Q: What does PBEsol give for YCoGe$_{2}$ (space group Cmcm)?
A: The density of states N(E) averaged over approximately E$_{F}$ ± 0.2 eV is 0.487 states/eV per atom.

Q: What does mBEEF give for a (10-10)-oriented surface of Ca$_{2}$Mg$_{3}$Ir (space group P6$_{3}$/mmc) (10.2 Å film)?
A: The vacuum work function is 3.02 eV.

Task: estimate the HSE06 result for the (001) surface of Hf2Sb (space group I4/mmm) (14.2 Å film) (remark: doubtful: it includes the strain energy of another functional's geometry).
Answer: surface energy σ 2.53 J m⁻²

Task: estimate the PET-OMAD-S (machine-learned potential) result for SrPd$_{4}$Si$_{2}$ (space group P4$_{2}$/mnm) (remark: without LO-TO splitting).
Answer: ω$_{max}$(Γ) 316 cm^-1

Q: What does LDA give for BaPbCl4 (space group P4/mmm)?
A: The electron band mass is 0.43 m0.

Q: What does r2SCAN give for As substituting for S (site 1 of 2) in CdS (space group Pmmn) (1 in 12)?
A: The cell length a is 4.178 Å, the unit-cell parameter b is 12.96 Å, the c-axis lattice parameter is 6.221 Å, the average nearest-neighbor distance at the 4-coordinate dopant site is 2.583 Å and the volume change per atom is 1.264 %.

Task: estimate the r2SCAN result for the Au$_{\mathrm{Cu}}$ defect in MgScCu$_{2}$Ga$_{2}$ (space group P-3m1) (1 in 12).
Answer: density of states N(E) averaged over approximately E$_{F}$ ± 0.4 eV 0.396 states/eV per atom

Task: estimate the r2SCAN result for the (100) surface of matlockite-type BaFCl (space group P4/nmm) (10.9 Å film).
Answer: surface energy σ 0.51 J m⁻²

Q: What does PBEsol+SOC give for the V$_{\mathrm{Te}}$ (q = 0) defect in Li$_{3}$HTeO$_{4}$ (space group P2$_{1}$/m) (36-atom cell)?
A: The total spin magnetic moment of the cell is 2 Bohr magnetons, the largest on-site spin moment is 0.719 Bohr magnetons and the maximum magnitude of the site-projected orbital moment is 0.010 Bohr magnetons.

Task: estimate the OFR2 result for a neutral Sc vacancy in ScIrCoB2 (space group I-4m2) (25-atom cell).
Answer: density of states N(E) averaged over approximately E$_{F}$ ± 0.4 eV 0.480 states/eV per atom

Q: What does optB86b-vdW give for a (110)-oriented surface of HfPdAgAl (space group F-43m) (9.1 Å film) (remark: doubtful: it includes the strain energy of another functional's geometry)?
A: The surface energy σ is 1.63 J m⁻².

Q: What does HSE06 give for BaFeTeO6 (space group P312)?
A: The calculated HOMO-LUMO energy gap ΔE$_{HL}$ is 2.799 eV and the largest on-site spin moment is 1.981 Bohr magnetons.

Q: What does v2-sregTM give for Fe$_{3}$PtAl$_{4}$ (space group P4/mmm)?
A: The density of states N(E) averaged over approximately E$_{F}$ ± 0.4 eV is 0.745 states/eV per atom, the spin polarization ratio near the Fermi energy is -39.30 % and the largest on-site spin moment is 0.548 Bohr magnetons.

Task: estimate the HSE06 result for the (11-20) surface of In2Zn2YLa (space group P-3m1) (film thickness 4.6 Å) (remark: doubtful: it includes the strain energy of another functional's geometry).
Answer: surface energy σ 1.09 J m⁻²

Task: estimate the r2SCAN result for a (100)-oriented surface of Co$_{2}$Cu$_{5}$ (space group Immm) (3.7 Å film).
Answer: vacuum work function 4.37 eV

Q: What does PBEsol give for the F$_{\mathrm{i}}$ (q = 0) defect in CrMn$_{3}$S$_{6}$ (space group R-3) (30-atom cell, from the pure elements)?
A: The E$_{f}$ is 0.01 eV.

Q: What does PBEsol give for Pt substituting for Ir in CuIrS2 (space group P21/m) (1 in 8)?
A: The substitution energy is 0.54 eV.

Task: estimate the BEEF-vdW result for Si$_{4}$C (space group Imm2).
Answer: density of states N(E) averaged over approximately E$_{F}$ ± 0.4 eV 0.059 states/eV per atom

Q: What does LDA give for RbCrSe$_{2}$ (space group P-3m1)?
A: The net magnetic moment μ is 0.75 μ_B/atom.

Task: estimate the PBEsol result for Mn$_{5}$Cr$_{3}$Co$_{4}$Ge$_{4}$ (space group P-43m) (remark: doubtful).
Answer: formation energy per atom -0.18 eV per atom

Task: estimate the r2SCAN+SOC result for the (010) surface of Y2RhSn (space group P21/m) (7.7 Å film).
Answer: vacuum work function 3.36 eV

Task: estimate the HSE06 result for the V$_{\mathrm{Ac}}$ (q = 0) defect in a sheet of AcFBrI (36-atom cell) (remark: doubtful).
Answer: ionization potential 7.08 eV

Task: estimate the HSE06 result for Pb substituting for Mn in Rb2MnF5 (space group P4/mmm) (1 in 4) (remark: doubtful).
Answer: calculated widest gap in the density of states around E$_{F}$ 2.078 eV

Task: estimate the r2SCAN result for the Br$_{\mathrm{i}}$ (q = 0) defect in Cs$_{2}$SnHgBr$_{6}$ (space group R-3) (30-atom cell, from the pure elements) (remark: doubtful: it includes the strain energy of another functional's geometry).
Answer: E$_{f}$ 0.23 eV

Task: estimate the LDA result for a (010)-oriented surface of Ga$_{3}$P$_{2}$As (space group Cc) (17.5 Å film).
Answer: ionization potential 5.33 eV

Task: estimate the r2SCAN+D3(BJ) result for Bi4Te3SeS2 (space group Cm).
Answer: electron band mass 0.13 m0

Task: estimate the DD-RSH-CAM result for Se substituting for Cl in CsICl6 (space group R-3m) (1 in 24) (remark: doubtful).
Answer: calculated widest gap in the density of states around E$_{F}$ 2.451 eV

Task: estimate the SG4 result for the (010) surface of Hf3RhCo2 (space group Cmmm) (13.4 Å film).
Answer: vacuum work function 3.78 eV

Task: estimate the rVV10 result for the As$_{\mathrm{Se}}$ defect in Nb$_{3}$WSeTe$_{7}$ (space group Cm) (1 in 4) (remark: doubtful: the cells may differ in a second way, such as a distortion that only some of them made, so their differences needn't come from the stated change).
Answer: cell length a 6.365 Å, unit-cell parameter b 3.677 Å, c-axis lattice parameter 27.62 Å and volume change per atom -0.416 %

Task: estimate the HSE06 result for a (001)-oriented surface of AuSn (space group Pnma) (8.3 Å film).
Answer: density of states N(E) averaged over approximately E$_{F}$ ± 0.4 eV 0.357 states/eV per atom

Q: What does r2SCAN+D3(BJ)-ATM give for Ba$_{5}$SrS$_{4}$O$_{2}$ (space group C2/m)?
A: The orientationally averaged effective hole mass (harmonic average) is 0.697 m0.

Q: What does HISS give for HfLi$_{2}$Au$_{2}$Hg (space group Cm)?
A: The volume per atom is 17.9 Å3/atom.